Computed values

compound & symmetry & functional & remark & E_f [eV per atom] \\
\hline
B3N2P & C222 & r2SCAN & - & -0.55 \\
Ti2GeSi2 & Immm, no. 71 & AM05 & - & -0.57 \\
BaSr7Sn16 & Pm, no. 6 & PET-OMat-S (machine-learned potential) & - & -0.50 \\
YIrAl4Si2 & P4/mmm & PET-OMAD-S (machine-learned potential) & - & -0.58 \\
HgAsAlSeTe3 & P1 & PBEsol+D3(BJ) & doubtful: it includes the strain energy of another functional's geometry & -0.04 \\
Fr2PbCl4 & I4/mmm, no. 139 & PBEsol & - & -1.63 \\
Ni2Cu3Al3 & P-62m, no. 189 & PBEsol & - & -0.36 \\
Hf3Ru6InGa2 & Immm, no. 71 & PBEsol & - & -0.51 \\
ScInAlN3 & P-3m1, no. 164 & MS0 & doubtful: it includes the strain energy of another functional's geometry & -0.95 \\
Hf2ZrN2 & R3m, no. 160 & r2SCAN & - & -1.53 \\
Mg2AuCu3 & R-3m, no. 166 & HSE06 & - & -0.24 \\
V2Ru3Ir3 & P-6m2, no. 187 & LDA & doubtful: it includes the strain energy of another functional's geometry & -0.33 \\
Li5H4F & R-3m & PET-MAD-S 1.6 (machine-learned potential) & - & -1.00 \\
CaZnSi2 & R-3m, no. 166 & PET-OMAD-S (machine-learned potential) & - & -0.16 \\
MgHfN2 & I41/amd, no. 141 & LDA & doubtful: it includes the strain energy of another functional's geometry & -1.83 \\
PtPd2Al & I4/mcm, no. 140 & MACE-MPA-0 (machine-learned potential) & - & -0.66 \\